First-principles data

Formula	Symmetry	Method	Average distance from the Te site to the atoms in its nearest-neighbour shell [Å]
MgAg2SiTeSe3	Cm	HSE06	2.508
Cd₂Cu₂Ba₂Te₅	C2/m, #12	HSE06	2.756
C₁₃H₁₀N₄Te₅	C2, #5	r2SCAN+D3(BJ)	2.083
KMgCuTe2	P2/c	PBEsol	2.422
ZrHfSeTe₅	Pm, #6	r2SCAN+D3(BJ)	2.951
C₇H₈Te	P2₁, #4	r2SCAN+D3(BJ)	1.667
LiIn2Te3I	Cm	HSE06	2.795
MgSbTe₂I	C2/m, #12	HSE06	3.021